When La4Ge2N (Cmce) is calculated with r2SCAN, the shortest La–N bond length is 2.49 Å and the shortest La–Ge bond length is 3.06 Å.